Calculated properties

[DFT-r2SCAN] lanthanum zinc oxide (La₂Zn₂O₅) (Pnma), (001)-oriented surface, 2 O termination above O: surface energy = 0.95 J/m²
[r²SCAN+rVV10] barium scandium bismuth sulfide (BaSc₂Bi₂S) (P4/mmm), (100)-oriented surface, half a plane of BaScS termination above ScBi₂: surface energy = 0.84 J/m²
[DFT-r2SCAN] NbNi₃ intermetallic (Pmmn), (001)-oriented surface, 2 Ni termination above Ni: surface energy = 2.35 J/m²
[DFT-r2SCAN] spinel MgRh₂O₄ (Fd-3m), (111)-oriented surface, half a plane of Rh termination above Mg: surface energy = 1.97 J/m²
[DFT-r2SCAN] Bi₂(SeO₃)₂(SeO₄) (C2/c), (110)-oriented surface, O termination above half a plane of O and Se: surface energy = 0.31 J/m²
[DFT-r2SCAN] Nd2Ta2O7Cl2 (C2/m), (100) surface, ending in Cl (out of OCl) over Nd, O (out of OCl) and O: surface energy = 0.76 J/m²
[DFT-r2SCAN] Sr₄Ca₅ intermetallic (I4/mmm), (101)-oriented surface, SrCa₂ termination above Sr₂Ca: surface energy = 0.46 J/m²
[DFT-r2SCAN] tetragonal Mo₂N, (101)-oriented surface, MoN termination above Mo: surface energy = 2.31 J/m²
[DFT-r2SCAN] K2LiAlP2 (Ibam), (010) surface, ending in K over P (remark: The ionisation energy lies outside the usual range, so it may be wrong): surface energy = 0.16 J/m²
[DFT-r2SCAN] In2Mo3O12 (Pbcn), (100) surface, ending in O over O and MoO: surface energy = 0.38 J/m²
[DFT-r2SCAN] EuCu4Al8 (I4/mmm), (110) surface, ending in half a plane of EuCu2 over 2 Al: surface energy = 1.41 J/m²
[DFT-r2SCAN] strontium zirconium phosphide (SrZrP₂) (R-3m), (10-11)-oriented surface, half a plane of Sr termination above P: surface energy = 1.02 J/m²